DFT results

| crystal | case | theory | remark | areal density of contacts from the film's Mg to the electrode's Al [per nm²] | shortest length of contacts from the film's Mg to the electrode's Al [Å] | mean length of contacts from the film's Mg to the electrode's Al [Å] |
|---|---|---|---|---|---|---|
| a shorted capacitor of wurtzite Zn0.67Mg0.33O (0001) between Al-ended NiAl(001) electrodes | 8 cation planes thick, ordered alloy with zigzag chains of the rarer cation, CsCl-type NiAl strained to fit the film, single domain, at the interface that the polarization points away from | r2SCAN+rVV10 | not checked against measurements; an interface reacted | 8.6 | 3.01 | 3.08 |